defect chalcopyrite manganese gallium sulfide, ε_biax = -3% in the (001) plane | r2SCAN+SOC | magnetic moment per atom 0.7 Bohr magnetons per atom
Na2YKI5Br (#1) | TM | calculated minimum direct energy gap 3.622 eV
Ti2PtPdGa2 (#187), under an applied pressure of 8 GPa | PBEsol | density of electronic states g(E) within roughly 0.2 eV on either side of the Fermi level 0.583 states/eV per atom
La2CoRh2Ni (#12), +0.8% uniaxial deformation along [010] | MACE-MPA-0 (machine-learned potential) | volume 18 Å3/atom
AlBN2 (Cm) | AK13 | calculated minimum direct energy gap 4.415 eV
aluminum orthoniobate (#65) | RS-DDH | calculated minimum direct energy gap 3.371 eV
Sb2SSe2 (C2/m) | rVV10 | maximum zone-centre vibrational frequency of the computational cell 202.1 cm^-1
BaMg2Cu2 (#69) | MS0 | density of electronic states g(E) within roughly 0.4 eV on either side of the Fermi level 0.542 states/eV per atom